Calculated properties

DFT (PBEsol) predicts that the (110) surface of GaAlNP [Pmc21] (slab thickness = 6.1 Å) has a surface energy of 0.78 J/m².